DFT results

At the r2SCAN level, RuWB4 (P-6m2) shows a calculated density of 9.89 g/cm^3, a signed distance to the hull of all other phases (positive above) of 44 meV per atom, a cohesive energy Ec of 6.82 eV atom⁻¹ and an electronic density of states at the Fermi level N(EF) of 0.33 per eV per atom.

According to r2SCAN+rVV10, Os3Sc14Te8 (P4/mnc) has a calculated density of 6.23 g/cm^3, a signed distance to the hull of all other phases (positive above) of -49 meV per atom, a cohesive energy Ec of 5.26 eV atom⁻¹ and an electronic density of states at the Fermi level N(EF) of 0.19 per eV per atom.

According to r2SCAN, NbNpO6 (R-3) has a calculated density of 5.99 g/cm^3, a signed distance to the hull of all other phases (positive above) of 120 meV per atom and a cohesive energy Ec of 6.11 eV atom⁻¹.

According to r2SCAN, TiSb (P63/mmc) has a calculated density of 6.45 g/cm^3, a signed distance to the hull of all other phases (positive above) of 57 meV per atom, a cohesive energy Ec of 4.12 eV atom⁻¹ and an electronic density of states at the Fermi level N(EF) of 0.49 per eV per atom.

According to r2SCAN+rVV10, YCaTe2 (P4/nmm) has a calculated density of 5.28 g/cm^3, a cohesive energy Ec of 4.62 eV atom⁻¹ and an electronic density of states at the Fermi level N(EF) of 0.369 per eV per atom.

According to r2SCAN+U, Li2CrO3 (C2/c) has a calculated density of 3.87 g/cm^3 and a signed distance to the hull of all other phases (positive above) of 49 meV per atom.

At the r2SCAN+rVV10 level, KAcS2 (I41/amd) shows a calculated density of 4.60 g/cm^3, a signed distance to the hull of all other phases (positive above) of 38 meV per atom and a cohesive energy Ec of 4.88 eV atom⁻¹.

According to r2SCAN, HfZrFe4 (F-43m) has a calculated density of 9.32 g/cm^3, a signed distance to the hull of all other phases (positive above) of 3 meV per atom, a cohesive energy Ec of 5.36 eV atom⁻¹ and an electronic density of states at the Fermi level N(EF) of 0.55 per eV per atom.

According to PBEsol, Ta3Ti3N7 (P1) has a calculated density of 9.68 g/cm^3, a signed distance to the hull of all other phases (positive above) of 31 meV per atom and an electronic density of states at the Fermi level N(EF) of 0.20 per eV per atom.

According to r2SCAN, Pd6Te (R-3m) has a calculated density of 11.29 g/cm^3, a signed distance to the hull of all other phases (positive above) of 35 meV per atom and an electronic density of states at the Fermi level N(EF) of 0.72 per eV per atom.

At the r2SCAN level, Ni2Si (P-62m) shows a calculated density of 7.51 g/cm^3, a signed distance to the hull of all other phases (positive above) of -42 meV per atom, a cohesive energy Ec of 5.18 eV atom⁻¹ and an electronic density of states at the Fermi level N(EF) of 0.30 per eV per atom. When Ni2Si (Pnma) is measured, the density is 7.2 g/cm³ (290 K).

At the r2SCAN level, Al2PdRu (P4/mmm) shows a calculated density of 8.02 g/cm^3, a signed distance to the hull of all other phases (positive above) of -6 meV per atom, a cohesive energy Ec of 5.29 eV atom⁻¹ and an electronic density of states at the Fermi level N(EF) of 0.18 per eV per atom.

At the r2SCAN level, Ti7O11 (C2/m) shows a calculated density of 4.46 g/cm^3, a signed distance to the hull of all other phases (positive above) of 17 meV per atom, a cohesive energy Ec of 6.74 eV atom⁻¹ and an electronic density of states at the Fermi level N(EF) of 0.32 per eV per atom.

At the r2SCAN level, Li4LuSc3C2O4 (C2/m) shows a calculated density of 4.74 g/cm^3, a signed distance to the hull of all other phases (positive above) of 27 meV per atom and a cohesive energy Ec of 5.55 eV atom⁻¹.

At the r2SCAN level, double perovskite ScSr2SbO6 (P21/c) shows a calculated density of 5.58 g/cm^3, a signed distance to the hull of all other phases (positive above) of -94 meV per atom and a cohesive energy Ec of 5.69 eV atom⁻¹. In the lab, ScSr2SbO6 (tetragonal) shows a density of 5.49 g/cm³.

At the r2SCAN level, Tl3AuZrHfLu2 (P4mm) shows a calculated density of 13.03 g/cm^3, a signed distance to the hull of all other phases (positive above) of 88 meV per atom, a cohesive energy Ec of 4.09 eV atom⁻¹ and an electronic density of states at the Fermi level N(EF) of 0.74 per eV per atom.

According to r2SCAN, ThRuP8 (P-31c) has a calculated density of 5.18 g/cm^3, a signed distance to the hull of all other phases (positive above) of 63 meV per atom and a cohesive energy Ec of 4.52 eV atom⁻¹.

At the r2SCAN+U level, Zn6NiO8 (Fm-3m) shows a calculated density of 6.37 g/cm^3.

At the PBEsol level, AlCu2Sr (P63/mmc) shows a calculated density of 4.86 g/cm^3, a signed distance to the hull of all other phases (positive above) of -2 meV per atom and an electronic density of states at the Fermi level N(EF) of 0.45 per eV per atom.

At the r2SCAN+rVV10 level, AuAgSb2Te2 (Cc) shows a calculated density of 8.02 g/cm^3 and a signed distance to the hull of all other phases (positive above) of 31 meV per atom.

At the r2SCAN level, Pd6FeGd (Fm-3m) shows a calculated density of 11.12 g/cm^3, a signed distance to the hull of all other phases (positive above) of 54 meV per atom, a cohesive energy Ec of 4.61 eV atom⁻¹ and an electronic density of states at the Fermi level N(EF) of 0.34 per eV per atom.

At the r2SCAN level, rutile-type ZrO2 shows a calculated density of 5.30 g/cm^3, a signed distance to the hull of all other phases (positive above) of 62 meV per atom and a cohesive energy Ec of 7.45 eV atom⁻¹. When ZrO2 (monoclinic, P21/c) is measured, the cohesive energy is 7.63 eV per atom (atomization enthalpy at 298 K, thermochemical cycle). When ZrO2 (phase not stated) is measured, the density is 5.76 g/cm³.

At the r2SCAN level, Ga3MgNa2F12 (P-1) shows a calculated density of 3.70 g/cm^3, a cohesive energy Ec of 4.20 eV atom⁻¹ and an electronic density of states at the Fermi level N(EF) of 0.094 per eV per atom.

At the r2SCAN level, TaInBr3 (R-3) shows a calculated density of 5.97 g/cm^3, a signed distance to the hull of all other phases (positive above) of 49 meV per atom and a cohesive energy Ec of 3.73 eV atom⁻¹.

At the r2SCAN level, Ga3ZnAs4 (I-42m) shows a calculated density of 5.28 g/cm^3, a signed distance to the hull of all other phases (positive above) of 50 meV per atom, a cohesive energy Ec of 3.02 eV atom⁻¹ and an electronic density of states at the Fermi level N(EF) of 0.30 per eV per atom.

According to r2SCAN, Sr2CaHgHf2ZrTiO12 (P1) has a calculated density of 7.11 g/cm^3, a signed distance to the hull of all other phases (positive above) of 53 meV per atom and a cohesive energy Ec of 6.41 eV atom⁻¹.

At the r2SCAN level, Sn2Ga4Hg2Mn (P2/m) shows a calculated density of 8.41 g/cm^3, a cohesive energy Ec of 2.39 eV atom⁻¹ and an electronic density of states at the Fermi level N(EF) of 0.368 per eV per atom.

At the r2SCAN level, Al4Au4Sr3Ba3O10 (R3) shows a calculated density of 6.38 g/cm^3 and a cohesive energy Ec of 5.38 eV atom⁻¹.

At the r2SCAN level, Ca2Tm5S8 (I4/mmm) shows a calculated density of 5.99 g/cm^3, a signed distance to the hull of all other phases (positive above) of 33 meV per atom and an electronic density of states at the Fermi level N(EF) of 0.25 per eV per atom.

According to PBEsol, Ru2BaGe2 (I4/mmm) has a calculated density of 7.93 g/cm^3, a signed distance to the hull of all other phases (positive above) of 10 meV per atom and an electronic density of states at the Fermi level N(EF) of 0.39 per eV per atom.

At the r2SCAN+U level, CuTaO3 (R-3c) shows a calculated density of 8.78 g/cm^3 and a signed distance to the hull of all other phases (positive above) of 47 meV per atom.

According to r2SCAN, GaNiMg2 (P63/mmc) (spin-restricted) has a calculated density of 4.45 g/cm^3, a cohesive energy Ec of 2.99 eV atom⁻¹ and an electronic density of states at the Fermi level N(EF) of 0.293 per eV per atom.